Computed values

| Crystal | Symmetry | Theory | F_vib(50 K) [meV atom⁻¹] | F_vib(100 K) [meV atom⁻¹] | F_vib(200 K) [meV atom⁻¹] | F_vib(298 K) [meV atom⁻¹] | F_vib(600 K) [meV atom⁻¹] | F_vib(1000 K) [meV atom⁻¹] |
|---|---|---|---|---|---|---|---|---|
| V2Mg4O9 | #165 | r²SCAN | 75 | 75 | 69 | 56 | -16 | -166 |
| TbCu(SO4)(OH)3 | Pnma | r²SCAN | 134 | 133 | 125 | 111 | 39 | -103 |
| HgCu2SiTeS3 | #8 | r²SCAN | 34 | 29 | 8 | -23 | -162 | -403 |
| orthorhombic distrontium silicide | - | r²SCAN | 23 | 17 | -9 | -45 | -202 | -470 |